Calculated properties

Q: What does DFT (r2SCAN) give for a (110) slab of WMo3 (Fm-3m) (WMo3 termination above WMo3)?
A: The surface energy is 3.1 J/m2.